DFT results

With r²SCAN+rVV10, we obtain for CuGeAsTe [C2/m] a volumetric mass density of 5.85 g/cm3, a decomposition energy ΔE$_d$ (compound minus competing phases) of 45 meV atom⁻¹, a cohesive energy of 3.48 eV/atom and a DOS at the Fermi level of 0.26 per eV per atom.
With DFT-r2SCAN, we obtain for Ti$_6$N$_7$ [#166] (nonmagnetic calculation) a V/N of 10 Å³/atom.